First-principles data

- AGS (C2/m): r2SCAN meta-GGA lattice constant a 6.211 Å, lattice constant b 3.586 Å, c-axis lattice parameter 7.611 Å, crystallographic density Dx 4.921 g cm⁻³, nearest-neighbor distance averaged over all atoms 2.377 Å, average distance d_avg from Ga to the 6 nearest atoms 2.449 Å [experiment: AgGaS2 (chalcopyrite, I-42d): density = 4.72 g/cm³ (X-ray)]